Computed values

Zn3S2Se in P3m1, (11-20)-oriented surface, 3.9 Å thick film
functional: DFT-PBE
calculated direct gap Eg,dir: 2.749 eV